First-principles data

formula; system; method; remark; result
Q³ α-cristobalite SiO2(101) surface (4.9 SiOH nm⁻²); band of the bend of OH bonded to Hf and Si (one mode per cell) at the reacting site after the step O-HfCl3* + iPrOH → O-HfCl2(OiPr)* + HCl (earlier: HfCl4 binds at O-H and loses Cl as HCl), slab model with a cell area of 1.6 nm²; PBEsol; "such values missed their lab check in r2SCAN+rVV10; another conformer than in r2SCAN+rVV10; the product may have lower forms"; wave number (harmonic) 1125 1/cm
β-phase Si3N4 (0001) surface with areal densities of 6.0 NH2/nm² and 6.0 NH/nm²; band of the rock of NH2 bonded to Si (one mode per cell) at the reacting site after the step N-H* + SiMe3Cl → N-SiMe3* + HCl, slab model with a cell area of 1.5 nm²; r2SCAN+rVV10; "such values missed their lab check in r2SCAN+rVV10; the product may have lower forms"; wave number (harmonic) 878 1/cm
hydroxylated monoclinic HfO2(-111), with 2.3 terminal OH and 2.3 bridging OH per nm²; "band of the bend of OH bonded to two Hf (the 3rd highest in wavenumber of 5 such; 2 modes per cell) at the reacting site before the step O-H* + RuCp2 → O-Ru(C5H5)* + CpH, 1.3 nm² cell"; rev-vdW-DF2; such values missed their lab check in r2SCAN+rVV10; harmonic freq. (intensity-weighted avg.) 810 1/cm
amorphous InGaZnO4 with 6.9 OH/nm²; "band of the rock of CH3 bonded to Si (mixed with the antisymmetric Si-C stretch of CH3 bonded to Si; the 3rd highest in wavenumber of 3 such; one mode per cell) at the reacting site before the step O-H* + O-SiMe2(NMe2)* → (O)2SiMe2* + HNMe2 (earlier: SiMe2(NMe2)2 binds at O-H and loses NMe2 as HNMe2), slab model with a cell area of 1.2 nm²"; rev-vdW-DF2; "such values missed their lab check in r2SCAN+rVV10; one small patch, and a learned potential made the glass"; wave number (harmonic) 676 1/cm
otherwise H-covered Si(001)-2×1; band of the antisymmetric deformation of GeH3 bonded to Ge (2 modes per cell) at the reacting site after the step Ge2H6(g) → Ge2H5* + H* (at the two atoms of one dimer (bare Si and bare Ge)), 2.4 nm² cell; PBEsol; the product may have lower forms; harmonic freq. (intensity-weighted avg.) 835 1/cm
zinc blende indium phosphide; Cd_In–Si_In pair, charge 0, Cs symmetry, local vibrational mode: the 3rd highest of 8 found about its light atoms; HSE06 at r2SCAN's lattice; further local modes may be missing; harmonic vibrational frequency (64-site supercell, single k-point) 412 1/cm
Mo(110) covered by half a monolayer of O in 3-fold hollow sites with (2×1) periodicity; "band of the up-and-down vibration of H bonded to three Mo (mixed with the in-plane vibration of H bonded to three Mo; 2 modes per cell) at the reacting site after the step H2 → H* + H* (H2 dissociates at a bond to H), slab model with a cell area of 1.1 nm²"; PBEsol; "such values missed their lab check in r2SCAN+rVV10; the product may have lower forms"; harmonic freq. (intensity-weighted avg.) 1322 1/cm
bare GaN(10-10); band of the symmetric N-C stretch of CH3 bonded to N (4 modes per cell) at the reacting site after the step Hf(NMe2)4 → Hf(NMe2)3* + NMe2*, slab model with a cell area of 1.0 nm²; r2SCAN+rVV10; the product may have lower forms; "harmonic freq. (intensity-weighted avg.) 929 1/cm; vibrational wavenumber in the harmonic approximation with hydrogen exchanged for deuterium 817 1/cm"
bare Ru(0001); "band of the rock of CH3 bonded to Si (mixed with the rock of CH3 bonded to Ru and Si; one mode per cell) at the reacting site after the step SiHMe3 → SiMe3* + H*, 1.0 nm² cell"; rev-vdW-DF2; "such values missed their lab check in r2SCAN+rVV10; the product may have lower forms"; wave number (harmonic) 804 1/cm